GLLB-SC gives monoclinic S2Sb (No. 12) ((001) in-plane biaxial strain of +3%) a hole mass (harmonic mean over directions) of 0.446 m_e.

HSE06+D3(BJ) predicts that monoclinic HfNbS6Sn (No. 8) has a density of states within about 0.2 eV of the Fermi level of 0.179 states/eV per atom.

HSE06 predicts that Ca6HfS8 (Fm-3m) (-3% uniaxial strain along [111]) has a calculated smallest direct gap of 3.128 eV, a hole mass (harmonic mean over directions) of 0.632 m_e, an energy relative to the unstrained cell of 5.626 meV/atom and a uniaxial stress, positive in tension of -2.353 GPa.

PBEsol predicts that monoclinic HfNi2PdSi4 (No. 6) has a density of states within about 0.2 eV of the Fermi level of 0.434 states/eV per atom.

SevenNet-0 (machine-learned potential) gives LiCuN (Pmn21) (remark: doubtful: it relaxed to a cell whose proportions differ from the given one's by over 8%) a shear modulus (Hill average) of 29.58 GPa, a Young's modulus (Hill average) of 80.10 GPa, a Poisson's ratio (Hill average) of 0.354, a longitudinal speed of sound in a polycrystal of 5.518 km/s, a transverse speed of sound in a polycrystal of 2.622 km/s and an elastic Debye temperature of 396.4 K.

r2SCAN predicts that rhombohedral CdTe7Zn6 (No. 160) has a volume of 29.5 Å³ per atom.

r2SCAN gives rhombohedral C3Ge13 (No. 160) a density of states within about 0.4 eV of the Fermi level of 0.068 states/eV per atom.

r2SCAN predicts that cubic calcium scandium oxide (No. 227) has an electron effective mass of 0.88 electron masses.

PBEsol+U+SOC predicts that cubic Ba2CrO6U (No. 225) has a largest spin moment on one atom of 2.654 μB and a largest orbital moment on one atom, in size of 0.936 μB.

LDA gives hexagonal CdSeSnTe (No. 186) a volume of 30.6 Å³ per atom.

HSE06 gives CaZrN2 (I41/amd) a volume of 13.1 Å³ per atom.

r2SCAN+rVV10 predicts that triclinic C8H12P4 (No. 2) has a calculated band gap of 2.35 eV.

PBEsol predicts that trigonal IrMoO6Ru (No. 164) (at 2 GPa) has a magnetic moment of 0.20 μB per atom.

HSE06 gives orthorhombic Cu2GeSSe2 (No. 36) a calculated smallest direct gap of 1.156 eV.

DD-r2SCANH predicts that orthorhombic germanium(IV) oxide (No. 61) has a calculated smallest direct gap of 5.131 eV. Measurements on GeO2 (rutile, P42/mnm) find a band gap of 4.68 eV.

r2SCAN predicts that tetragonal Al6Cu3PtRu2 (No. 123) has a bulk modulus of 169 GPa.